DFT results

According to ωB97X-D3(BJ), an intermediate of the gas-phase ligand exchange TaCl5 + AlH(CH3)2 → TaHCl4 + Al(CH3)2Cl (singlet, with both the old and the new bonds) has an Al–Cl distance (bond formed in the reaction) of 2.28 Å and a MBO(Al–Cl) for the bond formed during the reaction of 0.63.
According to PBEsol, wurtzite GaN doped with 8.33% Sc on the cation sites ((0001) film, +2% epitaxial strain, one Ga44Sc4N48 SQS supercell) (remark: not checked against measurements) has a unit-cell dimension a of 3.274 Å and a lattice constant c of 5.133 Å.